Computed values

hydroxylated (-111) surface of monoclinic HfO2 with 2.3 terminal and 2.3 bridging OH groups per nm², surface Hf atom (bonded to 6 O, and to S of the adsorbate; 1.6 Å below the adsorbate-free surface's top heavy atom) beside reacted COS (turned into CHO2S (with OH from the slab, on Hf)), θ = 0.76 nm⁻² by HSE06 ΔSCF on r²SCAN+rVV10 geometries (remark: its lab check passed, but had no case like this; other products may be lower; less sure for a transition metal in a compound) → Hf 4f7/2 binding energy shift relative to the substrate peak 0.19 eV